{"compound": "amorphous In-Zn oxide (In:Zn = 2:1)", "system": "O atom (bonded to 2 In and 2 Zn; 3.67 Å from the defect) at an O vacancy holding one H (charge +1; as H on metal; the missing O was bonded to 3 In and 1 Zn; nearest metals In at 2.3 Å, In at 2.4 Å, In at 2.4 Å, Zn at 2.7 Å and In at 2.9 Å)", "method": "LAK on r²SCAN geometries", "remark": "such values missed their lab check; a learned potential made the glass; the structure isn't a minimum in HSE06; includes a lasting rearrangement of the glass", "oxygen-17 quadrupolar coupling C_Q [MHz]": 2.37}
{"compound": "HBr on the pristine TiO2-terminated (001) surface of tetragonal SrTiO3", "system": "coverage 0.83 per nm², intact", "method": "r²SCAN+rVV10", "remark": "the real surface's reconstruction is left out; at best metastable, as a reacted form is lower in r2SCAN+rVV10", "deformation energy of the surface [eV]": 0.03, "adsorbate distortion energy [eV]": 0.00, "interaction energy between the deformed adsorbate and the deformed surface [eV]": -0.41, "dispersion component of the adsorption energy from the nonlocal correlation functional [eV]": -0.14, "zero-point energy change upon adsorption (ΔZPE) [eV]": 0.03, "top harmonic vibrational wavenumber of the adsorbate [cm-1]": 2595}
{"compound": "an O vacancy near the interface of orthorhombic Hf0.5Zr0.5O2(100) on amorphous Al2O3", "system": "2.1 Å into the orthorhombic Hf0.5Zr0.5O2 from interface 1, at a site bonded to 2 Hf + 1 Zr", "method": "TASK", "remark": "one site in one model; a metastable level in HSE06; the same calculation in HSE06 missed its lab check", "thermodynamic transition level (0/-1) with respect to the valence band maximum of orthorhombic Hf0.5Zr0.5O2 [eV]": 5.08, "thermodynamic transition level (-1/-2) with respect to the valence band maximum of orthorhombic Hf0.5Zr0.5O2 [eV]": 4.78}
{"compound": "reactant complex of the gas-phase ligand exchange Sb(N(CH3)2)3 + AlCl3 → Sb(N(CH3)2)2Cl + Al(N(CH3)2)Cl2", "system": "singlet", "method": "ωB97X-D3(BJ)", "scissile Sb–N bond distance [Å]": 2.18, "Mayer bond order (MBO) of the Sb–N bond cleaved during the reaction": 0.60, "scissile Al–Cl bond distance [Å]": 2.14, "Mayer bond order (MBO) of the Al–Cl bond cleaved during the reaction": 1.04, "d(Sb–Cl) for the bond formed by the reaction [Å]": 3.31, "Mayer bond order (MBO) of the Sb–Cl bond created during the reaction": 0.10}
{"compound": "tetragonal (P42/nmc) ZrO2 with Ca on 6.25% of the cation sites and Ta on 12.5% of the cation sites", "system": "stress-free, one quasi-random Zr26Ta4Ca2O64 cell", "method": "DFT (LDA)", "remark": "not checked against measurements", "shortest edge length of the pseudo-cubic unit cell [Å]": 5.033, "intermediate edge length of the pseudocubic cell [Å]": 5.043, "longest pseudocubic lattice parameter [Å]": 5.103}
{"compound": "NiSi", "space_group": "Pnma", "system": "randomly placed Al atoms on Si sites, 12.0 per 100 lattice sites, or 24% of the Si sites", "method": "DFT-PBEsol", "remark": "a cell changed shape, which a film might not allow", "typical spacing from one aluminum atom to the closest other aluminum atom [Å]": 3.08, "typical separation of Al from its nearest Si neighbour [Å]": 2.66, "typical separation of Al from its nearest Ni neighbour [Å]": 2.36, "typical spacing from one silicon atom to the closest other silicon atom [Å]": 2.63, "typical separation of Si from its nearest Ni neighbour [Å]": 2.26, "typical spacing from one nickel atom to the closest other nickel atom [Å]": 2.62}
{"compound": "aqueous-phase scission of the silicon–oxygen bond in Si(OSiH3)F2-OSiH3 (a molecular model for SiO2) by the OH⁻ ion", "system": "2 further explicit waters, etchant at 1 mol/L, associative path", "method": "ωB97M-V/SMD//B3LYP-D4", "remark": "this method missed its lab check", "in vacuo electronic energy contribution to the free energy of activation at 25 °C [kJ mol⁻¹]": 37.0, "implicit solvation term in ΔG‡ (25 °C) [kJ mol⁻¹]": 28.6, "ZPE contribution to ΔG‡ at 25 °C [kJ mol⁻¹]": -5.2, "thermal enthalpy contribution to ΔG‡ at 25 °C [kJ mol⁻¹]": -1.1, "−TΔS contribution to ΔG‡ at 25 °C [kJ mol⁻¹]": 1.4}
{"compound": "hydroxylated α-Al2O3(0001), with 15.3 bridging OH per nm²", "system": "reaction O-H* + Al2Cl6 → O-Al2Cl5* + HCl (first ligand exchange), 1.37 nm² cell", "method": "HSE06-D3(BJ)//r²SCAN+rVV10", "remark": "not checked against measurements", "ΔE from infinitely separated reactants to infinitely separated products for the best of the sites tested [eV]": -2.98}
{"compound": "m-HfO2(010) between two Mo(110) contacts (5.6 extra O/nm²)", "system": "O atom (bonded to 2 Hf at 2.10 to 2.11 Å and 2 Mo at 2.12 to 2.18 Å; 2.6 Å from the defect's centre; 1.7 Å into the monoclinic HfO2(010) from the electrode's outer plane) at interstitial O (1.5 Å outside the electrode's outer plane) in a stack", "method": "PBEsol ΔSCF on r²SCAN geometries", "remark": "atoms' shifts narrowly missed their lab check; one small model of the interface", "O 1s binding energy shift with respect to the same atom without the defect [eV]": -0.14, "ΔEB^initial(O 1s) vs. the same atom without the defect [eV]": -0.19, "final-state term of ΔEB(O 1s) relative to the same atom in the defect-free model [eV]": 0.05}
{"compound": "SiO2/strained-Si0.5Ge0.5(001) (in-plane lattice constant of Si)", "system": "Si atom (bonded to 1 H at 1.67 Å, 1 O at 1.70 Å, 2 Si at 2.31 to 2.32 Å and 1 Ge at 2.36 Å; bonded to the added H; 2.5 Å into the Si0.5Ge0.5 from the interface) at interstitial H (charge -1; 3.3 Å into the Si0.5Ge0.5 from the interface) in a stack", "method": "r²SCAN ΔSCF on HSE06 geometries", "remark": "atoms' shifts narrowly missed their lab check; one small model of the interface; the alloy is an ordered stand-in; the frozen core made Si's shifts 12% too large in test molecules", "Si 2p XPS chemical shift relative to the average binding energy inside defect-free Si0.5Ge0.5 [eV]": -0.47}
{"compound": "glassy AlF3", "system": "reaction Al* + pyridine(g) → Al(py)* (py = pyridine) at a top Al atom (originally bonded to 5 F), 1.39 nm² cell", "method": "ωB97M-V//r²SCAN+rVV10", "remark": "not checked against measurements; one site of one small amorphous model", "ΔE of ligand uptake [eV]": -1.31}
{"compound": "zinc at the coincidence-lattice interface of rhodium (111) with the oxygen-terminated (0001) face of α-quartz SiO2", "system": "one solute atom per 0.81 nm², matched at 13:4 surface cells, rotated by 13.9°, SiO2 strained by -1.5% and -1.5%", "method": "RPBE", "remark": "the same calculation in r2SCAN missed its lab check; an idealized interface, with no sites tried inside the SiO2; the fracture surfaces are metastable; the bare oxygen-rich face may have a lower form", "Δ(2γ_int) per solute atom in the Rice-Wang model, solute on the Rh fracture surface (negative = embrittling) [eV]": -0.35}
{"compound": "AlSb (F-43m) with Zn on 6.25% of the Al sites (1.1×10²¹ cm⁻³)", "system": "periodic array of neutral dopants, at the undoped r2SCAN+rVV10 lattice, no spin-orbit coupling", "method": "DFT-r2SCAN", "remark": "the same calculation in HSE06 missed its lab check", "computed ΔEg (undoped host, same hole density, jellium background) [eV]": 0.034, "optical effective mass of the undoped host with the same number of holes in a jellium background [m0]": 0.446, "unscreened ħω_p (undoped host, same hole concentration in jellium) [eV]": 1.82}
{"compound": "Cl-Si(100)(2×1) with one Si-Cl bond on each dimer atom", "system": "one impact of a neutral 25 eV Xe atom, incident along the normal, aimed at a point 0.1 Å from the highest Si atom, on a line that passes 0.75 Å from Cl 1.9 Å above the top and 0.10 Å from Si at the top, slab at 0 K", "method": "r²SCAN molecular dynamics", "remark": "one trajectory, not a mean", "kinetic energy of the remaining atoms at the end of the simulation (654 fs) [eV]": 4.78, "final potential energy gain after 654 fs [eV]": 8.63, "total energy absorbed by the damping that represents the bulk at the final time of 654 fs [eV]": 8.81}
{"compound": "V/Rh(100) (single adatom)", "method": "RPBE", "remark": "the same calculation in r2SCAN+rVV10 missed its lab check on barriers", "lowest-barrier direction's hop activation energy [eV]": 0.843, "Ea (exchange mechanism, adatom with surface atom) [eV]": 0.747}
{"compound": "rock-salt MgO", "system": "Ga_Mg-H_i pair, charge -1, spin 1/2, about C3v symmetry, nucleus: Mg with 6 O at 1.94 to 2.13 Å, 4.21 Å from the atom with the most spin, mean of 3 alike", "method": "DD-PBE0 on HSE06 geometries", "remark": "this charge is never the stable one; the isotropic part lacks core polarization", "isotropic part of the ²⁵Mg hyperfine tensor [MHz]": -2.53, "²⁵Mg axial hyperfine parameter b (A∥ = a + 2b) [MHz]": -0.15}